| compound | symmetry | functional | bulk modulus K [GPa] |
|---|---|---|---|
| Ca2ZnNSb | P4/mmm | HSE12 | 71 |
| YIr2B2C | I4/mmm | PBEsol | 244 |